Simulation summary

We ran PBEsol+U on Eu4MgSe2Te3 (R3m, No. 160) and found that its largest atomic spin magnetic moment is 6.739 μ_B. We ran r²SCAN+D4 on CsLiTeO4 (F-43m, No. 216) and found that its average electron effective mass is 0.71 mₑ. When ordered MgBe2S1.5Se1.5 (P3m1, No. 156) is calculated with HSE06 (remark: without LO-TO splitting), the highest-frequency Γ mode without LO–TO splitting is 638 cm^-1. When Ba2HgIn (Fm-3m) is calculated with PBEsol, the E_f is -0.5 eV per atom. We ran r2SCAN on orthorhombic Cd2SnO4 (-2.4% biaxial strain in the (100) plane) (remark: without LO-TO splitting) and found that its highest-frequency Γ mode without LO–TO splitting is 620 cm^-1. We ran HSE06 on Sr2WO5 (C2/c, No. 15) (+2.4% biaxial strain in the (001) plane, other dimensions held) and found that its highest Γ-point phonon frequency of the simulation cell is 924.4 cm^-1, its strain-induced change in total energy is 8.101 meV atom⁻¹ and its direction-averaged in-plane stress σ_ip (positive for tension) is 4.027 GPa. We ran vdW-DF2 on K2MgGeTe4 (I-42m, No. 121) and found that its calculated energy band gap is 0.4 eV. When Al5NP3As (R3m, No. 160) is calculated with HSE06, the average electron effective mass is 0.23 mₑ. We ran r2SCAN on VWTaRu (F-43m) and found that its VRH Poisson's ratio is 0.318, its polycrystalline longitudinal sound velocity is 5.336 km s⁻¹, its transverse acoustic velocity v_T in polycrystalline form is 2.755 km s⁻¹ and its θ_D from elastic constants is 371.2 K. When BaSr2CaPt (P4/mmm, No. 123) is calculated with MACE-MPA-0 (machine-learned potential) (remark: without LO-TO splitting), the highest-frequency Γ mode without LO–TO splitting is 180 cm^-1. When Ba2AuSb (P4/mmm, No. 123) (on the lattice of Sr2AuSb) is calculated with HISS+SOC, the density of states within about 0.2 eV of the Fermi energy is 0.232 states/eV per atom and the mean Fermi velocity ⟨v_F⟩ is 6.426 10⁵ m/s. When Ca3Sn2PbTe6 (C2/m) is calculated with HSE06 (remark: without LO-TO splitting), the highest-frequency Γ mode without LO–TO splitting is 163 cm^-1. We ran r²SCAN+rVV10 on ordered VS0.5Te1.5 (P-3m1, No. 164) and found that its E_f is -0.6 eV per atom. When Ni5Pd (R32) is calculated with EAM (force field), the frequency of the lowest Γ-point optical mode (negative values denote imaginary frequencies) is 113.6 cm^-1. When K2CdSnS4 (I-42m) (+1% biaxial strain in the (110) plane) is calculated with PBEsol, the strain-induced change in total energy is 0.946 meV atom⁻¹ and the direction-averaged in-plane stress σ_ip (positive for tension) is 0.602 GPa. When AuAgCl6 (R-3, No. 148) (-1% biaxial strain in the (0001) plane) is calculated with PBEsol, the strain-induced change in total energy is 0.366 meV atom⁻¹ and the direction-averaged in-plane stress σ_ip (positive for tension) is -0.150 GPa. When Ti5S4 (I4/m) is calculated with SOGGA, the atomic volume is 16 Å³/atom. We ran r2SCAN on CsAcTeSe (R3m, No. 160) (+0.5% uniaxial strain along [11-20]) and found that its strain averaged over the two transverse directions is -0.138 %. We ran PBEsol on Li2ThGeSeS3 (Pm, No. 6) and found that its E_f is -1.3 eV per atom. When half-Heusler LuPdBi (F-43m, No. 216) is calculated with HSE06 (remark: without LO-TO splitting), the highest-frequency Γ mode without LO–TO splitting is 143 cm^-1. When Au2GaBS4 (I-4) is calculated with PBEsol+D3(BJ), the E_f is -0.3 eV per atom. We ran HSE12s on Na3HgF6 (R3, No. 146) (at 4 GPa) and found that its atomic volume is 13 Å³/atom. We ran PBEsol on CaCd5 (P6/mmm) and found that its bulk modulus is 55 GPa. When Pd2AgZn (Fm-3m, No. 225) (at 16 GPa) is calculated with HISS, the calculated energy band gap is 0.0 eV. We ran PBEsol+D3 on MgGeN2 (R-3m) and found that its elastic tensor component C13 is 47.11 GPa, its elastic tensor component C33 is 431.1 GPa, its elastic tensor component C44 is 139.1 GPa, its VRH Poisson's ratio is 0.174, its polycrystalline longitudinal sound velocity is 8.601 km s⁻¹ and its transverse acoustic velocity v_T in polycrystalline form is 5.402 km s⁻¹. When Pt2CuZn (Pmmm) is calculated with PBEsol, the frequency of the lowest Γ-point optical mode (negative values denote imaginary frequencies) is 83.54 cm^-1, the electron-phonon mass enhancement parameter λ is 0.168 and the electronic mean free path at T = 300 K is 24.52 nm. We ran BEEF-vdW on TlGa2AlAs4 (I-42m, No. 121) (remark: without LO-TO splitting) and found that its highest-frequency Γ mode without LO–TO splitting is 348 cm^-1. When ordered Mg0.5Cd0.5Cu (Fm-3m, No. 225) is calculated with PBEsol, the atomic volume is 15 Å³/atom. When ordered Cs0.5Rb0.5NaS (P4mm, No. 99) is calculated with AM05, the harmonic average of the effective mass of holes over crystal directions is 1.327 mₑ. When KSrHf2O6 (P4/mmm, No. 123) is calculated with SevenNet-0 (machine-learned potential), the frequency of the lowest Γ-point optical mode (negative values denote imaginary frequencies) is -61.42 cm^-1. We ran SevenNet-l3i5 (machine-learned potential) on CaMnSi2O6 (R-3) (-2% uniaxial strain along [11-20]) and found that its frequency of the lowest Γ-point optical mode (negative values denote imaginary frequencies) is 117.9 cm^-1. We ran r2SCAN on HfTa2N (P4/nmm, No. 129) (at 4 GPa) (remark: without LO-TO splitting) and found that its highest-frequency Γ mode without LO–TO splitting is 569 cm^-1.